{"formula": "CdZn2Se3", "sg": "Cc", "xc": "r²SCAN+rVV10", "F_vib(50 K) [meV/atom]": 26, "F_vib(100 K) [meV/atom]": 20, "F_vib(200 K) [meV/atom]": -3, "F_vib(298 K) [meV/atom]": -38, "F_vib(600 K) [meV/atom]": -187, "F_vib(1000 K) [meV/atom]": -444}
{"formula": "B13N2", "sg": "C2/m", "xc": "r2SCAN meta-GGA", "F_vib(50 K) [meV/atom]": 135, "F_vib(100 K) [meV/atom]": 135, "F_vib(200 K) [meV/atom]": 134, "F_vib(298 K) [meV/atom]": 130, "F_vib(600 K) [meV/atom]": 95, "F_vib(1000 K) [meV/atom]": 4}
{"formula": "Y4O4S3", "sg": "Amm2", "xc": "r2SCAN meta-GGA", "F_vib(50 K) [meV/atom]": 53, "F_vib(100 K) [meV/atom]": 51, "F_vib(200 K) [meV/atom]": 40, "F_vib(298 K) [meV/atom]": 20, "F_vib(600 K) [meV/atom]": -79, "F_vib(1000 K) [meV/atom]": -268}
{"formula": "LiPN2", "sg": "I-42d", "xc": "r2SCAN meta-GGA", "F_vib(50 K) [meV/atom]": 107, "F_vib(100 K) [meV/atom]": 107, "F_vib(200 K) [meV/atom]": 104, "F_vib(298 K) [meV/atom]": 96, "F_vib(600 K) [meV/atom]": 45, "F_vib(1000 K) [meV/atom]": -72}
{"formula": "Ba2CoGe2O7", "sg": "P-421m", "xc": "r²SCAN+U", "F_vib(50 K) [meV/atom]": 61, "F_vib(100 K) [meV/atom]": 59, "F_vib(200 K) [meV/atom]": 46, "F_vib(298 K) [meV/atom]": 25, "F_vib(600 K) [meV/atom]": -76, "F_vib(1000 K) [meV/atom]": -265}
{"formula": "NaMgBO3", "sg": "C2/c", "xc": "r2SCAN meta-GGA", "F_vib(50 K) [meV/atom]": 89, "F_vib(100 K) [meV/atom]": 88, "F_vib(200 K) [meV/atom]": 80, "F_vib(298 K) [meV/atom]": 67, "F_vib(600 K) [meV/atom]": -8, "F_vib(1000 K) [meV/atom]": -160}
{"formula": "MgZnSi2As4", "sg": "I-4", "xc": "r2SCAN meta-GGA", "F_vib(50 K) [meV/atom]": 41, "F_vib(100 K) [meV/atom]": 38, "F_vib(200 K) [meV/atom]": 22, "F_vib(298 K) [meV/atom]": -4, "F_vib(600 K) [meV/atom]": -123, "F_vib(1000 K) [meV/atom]": -339}
{"formula": "antifluorite Li2S", "sg": "Fm-3m", "xc": "r2SCAN meta-GGA", "F_vib(50 K) [meV/atom]": 56, "F_vib(100 K) [meV/atom]": 55, "F_vib(200 K) [meV/atom]": 47, "F_vib(298 K) [meV/atom]": 31, "F_vib(600 K) [meV/atom]": -58, "F_vib(1000 K) [meV/atom]": -232}
{"formula": "NaGe3P3", "sg": "Pmc2_1", "xc": "r2SCAN meta-GGA", "F_vib(50 K) [meV/atom]": 40, "F_vib(100 K) [meV/atom]": 37, "F_vib(200 K) [meV/atom]": 21, "F_vib(298 K) [meV/atom]": -4, "F_vib(600 K) [meV/atom]": -123, "F_vib(1000 K) [meV/atom]": -340}
{"formula": "Ga2SeS2", "sg": "I4_1md", "xc": "r²SCAN+rVV10", "F_vib(50 K) [meV/atom]": 38, "F_vib(100 K) [meV/atom]": 34, "F_vib(200 K) [meV/atom]": 16, "F_vib(298 K) [meV/atom]": -12, "F_vib(600 K) [meV/atom]": -138, "F_vib(1000 K) [meV/atom]": -364}
{"formula": "Mn3B4", "sg": "Immm", "xc": "r2SCAN meta-GGA", "F_vib(50 K) [meV/atom]": 85, "F_vib(100 K) [meV/atom]": 85, "F_vib(200 K) [meV/atom]": 80, "F_vib(298 K) [meV/atom]": 69, "F_vib(600 K) [meV/atom]": 5, "F_vib(1000 K) [meV/atom]": -134}
{"formula": "YMgAl", "sg": "P-62m", "xc": "r2SCAN meta-GGA", "F_vib(50 K) [meV/atom]": 35, "F_vib(100 K) [meV/atom]": 32, "F_vib(200 K) [meV/atom]": 16, "F_vib(298 K) [meV/atom]": -10, "F_vib(600 K) [meV/atom]": -133, "F_vib(1000 K) [meV/atom]": -356}